crystal  space group  case  method  remark  specific surface energy [J/m²]
CdZn2SeTe2  I-4m2  (100) surface plane, 8.6 Å film  HSE  -  0.24
Rb2PdF3Br  Amm2  (110) surface, 9.0 Å film  HISS  doubtful: it includes the strain energy of another functional's geometry  0.22
TaNi5 intermetallic  C2/m  (100) surface plane, 11.4 Å film  EAM (force field)  -  2.02
scandium gallium nitride Sc6Ga2N  Fm-3m  (111) surface plane, 20.1 Å film  LDA  doubtful: it includes the strain energy of another functional's geometry  1.53
TaV2Fe3 intermetallic  P4/mmm  (110) surface plane, 9.9 Å film  PET-OMat-S (machine-learned potential)  -  2.56
YAuAgIn intermetallic  F-43m  (110) surface plane, 7.3 Å film  TM  doubtful: it includes the strain energy of another functional's geometry  1.31
palladium nickel antimonide PdNiSb  F-43m  (110) surface plane, 6.2 Å film  MACE-MPA-0 (machine-learned potential)  -  0.96
Ga5PAs3Sb  R3m  (11-20) surface, 6.1 Å film  GGA-PBEsol  -  0.68